A Ga atom (bonded to 4 O at 1.81 to 1.97 Å) in amorphous Ga-Zn-O with Ga:Zn = 1:2 (defect-free, quenched sample 3) was studied in r²SCAN (remark: such values missed their lab check; a learned potential made the glass), where its quadrupole coupling C_Q of ⁷¹Ga equals 25.3 MHz and its field-gradient asymmetry η equals 0.88.
Within r²SCAN, a Ga atom (bonded to 4 O at 1.82 to 1.90 Å) in amorphous Ga2O3 (defect-free, quenched sample 5) (remark: such values missed their lab check; a learned potential made the glass) is found to have a quadrupole coupling C_Q of ⁷¹Ga of 10.9 MHz and a field-gradient asymmetry η of 0.74.
Within HSE06 on r²SCAN geometries, a Ga atom (bonded to 4 O; 3.82 Å from the defect) at interstitial H (charge -1; as a hydroxyl; nearest metals Ga at 2.3 Å, Ga at 2.5 Å, Ga at 2.6 Å, Zn at 2.7 Å and Ga at 2.9 Å) in amorphous Ga-Zn-O with Ga:Zn = 5:1 (remark: such values missed their lab check; a learned potential made the glass; metals trap two of the electrons) is found to have a quadrupole coupling C_Q of ⁷¹Ga of -11.8 MHz.
Within r²SCAN, a Ga atom (bonded to 5 O; 3.72 Å from the defect) at an O vacancy holding one H (charge -1; as H on metal; the missing O was bonded to 1 In and 2 Zn; nearest metals Zn at 1.7 Å, Zn at 1.9 Å, In at 2.3 Å, Ga at 3.3 Å and Ga at 3.7 Å) in a-InGaZnO (In:Ga:Zn = 1:2:1) (remark: such values missed their lab check; a learned potential made the glass; metals trap two of the electrons, and in HSE06 such forms are almost never as stable as charge +1) is found to have a quadrupole coupling C_Q of ⁷¹Ga of 10.3 MHz and a field-gradient asymmetry η of 0.52.